{"compound": "Mg2Nb2O7", "space_group": "C2/m", "system": "(110) surface, 10.4 Å film", "method": "HSE06", "avg. NN distance rNN [Å]": 1.890, "geometric slab thickness excluding atomic radii [Å]": 9.390, "minimum nearest-neighbour distance [Å]": 1.820}
{"compound": "manganese cobalt germanide MnCo₄Ge₆", "space_group": "#121", "system": "substitutional Ga on the Ge site (4-fold site), 1 in 18", "method": "PBEsol", "N(E) within ~0.4 eV of EF [states/eV per atom]": 0.406, "spin polarization around the Fermi energy [%]": -15.40, "total spin magnetic moment of the cell [μ_B]": 14.11, "largest local spin magnetic moment μ_spin [μ_B]": 4.037}
{"compound": "vanadium tungsten silicide VW₄Si₁₀", "space_group": "#69", "system": "(001) surface, 11.3 Å film", "method": "HISS", "E_vac − EF [eV]": 4.21}
{"compound": "beryllium mercury sulfide BeHg₃S₄", "space_group": "#215", "method": "SCAN", "formation enthalpy [eV per atom]": -0.40}
{"compound": "VPd12Ag3", "space_group": "P4/mmm", "system": "neutral Ag vacancy (site 2 of 2), 32-atom cell, from the pure elements", "method": "SevenNet-0 (machine-learned potential)", "energy of formation [eV]": 1.16}
{"compound": "Zr-Ru compound Zr₅Ru", "space_group": "#12", "system": "(100) surface, 10.2 Å film", "method": "r2SCAN", "avg. NN distance rNN [Å]": 2.834, "geometric slab thickness excluding atomic radii [Å]": 8.376, "minimum nearest-neighbour distance [Å]": 2.690}
{"compound": "W₃MoGeSi₇", "space_group": "#44", "system": "neutral W vacancy defect (next to 2 Ge and 8 Si), 36-atom cell, from the pure elements", "method": "r2SCAN", "energy of formation [eV]": 2.98}
{"compound": "Ni-Pd-Au-In compound Ni₂Pd₂Au₃In₂", "space_group": "#8", "method": "r2SCAN", "volume per atom [Å^3/atom]": 15.9}
{"compound": "yttrium hafnium nitride YHfN₂", "space_group": "#166", "method": "r2SCAN+SOC", "formation enthalpy [eV per atom]": -1.99}
{"compound": "InTeS2", "space_group": "R-3m", "system": "(10-10) surface, 4.4 Å film", "method": "PET-OMAD-S (machine-learned potential)", "E_surf [J/m^2]": 0.45}
{"compound": "Nb-W-Mo compound Nb₄W₃Mo₂", "space_group": "#164", "method": "SevenNet-l3i5 (machine-learned potential)", "Hill shear modulus [GPa]": 48.86, "Hill Young's modulus EH [GPa]": 136.6, "elastic stiffness constant C11 [GPa]": 298.2, "elastic stiffness constant C12 [GPa]": 200.6, "elastic stiffness constant C13 [GPa]": 189.4, "elastic stiffness constant C33 [GPa]": 260.2}
{"compound": "Sn4S3SeTe4", "space_group": "Cm", "system": "neutral Sn vacancy (site 3 of 3), 48-atom cell, from the pure elements", "method": "PBEsol", "energy of formation [eV]": 1.35}
{"compound": "indium manganese zirconium sulfide In₂MnZr₂S₆", "space_group": "#12", "system": "(010) surface, 5.4 Å film", "method": "HISS", "remark": "not the ground state; doubtful", "ionization potential [eV]": 5.49}
{"compound": "Lu₆TeO₁₂", "space_group": "#148", "method": "HSE06+D3", "theoretical density [g/cm^3]": 9.277, "avg. NN distance rNN [Å]": 2.068, "lattice constant a [Å]": 9.631, "unit-cell parameter c [Å]": 9.153, "average bond length from Lu to its 3 closest atoms [Å]": 2.188}
{"compound": "Pd-Au-Sn compound PdAu₆Sn", "space_group": "#187", "system": "neutral Au vacancy defect (site 2 of 2), 24-atom cell, from the pure elements", "method": "PBEsol", "energy of formation [eV]": 0.55}
{"compound": "FeRhPd", "space_group": "P4/nmm", "method": "PBEsol", "magnetic moment per atom [μ_B/atom]": 1.02}